Computed values

We ran r²SCAN+U on Li5V3O8 in C2 (remark: the magnetic order is undecided) and found that its maximum atomic magnetic moment μ$_{max}$ is 1.36 μ_B, its magnetization is 0.00 T and its min(E$_{non}$-FM) − E$_{FM}$ is -7 meV per magnetic atom.